Simulation summary

Formula & Symmetry & Case & Method & Remark & Result \\
\hline
Zr7C3N4 & C2/m & S substituting for N (site 1 of 2), 1 in 12 & DFT-HSE06 & - & density of states within about 0.4 eV of the Fermi level 0.218 states/eV per atom \\
Pt$_{2}$Fe(10$\bar{1}$0) slab & P$\bar{6}$2m & 6.4 Å slab & r2SCAN+rVV10 & doubtful: it includes the strain energy of another functional's geometry & surface energy 2.23 J/m² \\
SnTe$_{2}$ (tin ditelluride) & Pa$\bar{3}$ & - & DFT-HSE06 & doubtful: the average over energy may be far from the value at the Fermi level itself, and can even change the other way & density of states within about 0.4 eV of the Fermi level 0.290 states/eV per atom \\
ScIrGa2 & Cmcm & (110) surface, 11.5 Å film & PET-MAD-S 1.6 (machine-learned potential) & - & surface energy 1.95 J/m² \\